Simulation summary

HfHNF(ads) → HfHF(ads) + N(ads) on HfN(100) (Hf/N termination) by rev-vdW-DF2 => hafnium-nitrogen distance in the activated complex (bond being broken) 2.86 Å, TS imaginary mode frequency with a frozen slab (absolute value) 67 1/cm, net adsorbate charge at the transition state from Bader analysis -1.42 e, zero-point energy correction to the forward activation energy -0.03 eV